First-principles data

r2SCAN+rVV10 run on bare Ta(110), surface Ta atom (bonded to 10 Ta, and to N of the adsorbate; 0.3 Å above the adsorbate-free surface's top heavy atom; one of 4 alike) beside the adsorbed product of the step Hf(NMe2)4 → Hf(NMe2)3* + NMe2*, coverage 0.81 per nm² (remark: the product may have lower forms) finished: length of the shortest tantalum–tantalum bond = 2.84 Å, maximum bond distance r_max(Ta–Ta) = 3.45 Å, length of the Ta-N bond to the adsorbed species = 2.30 Å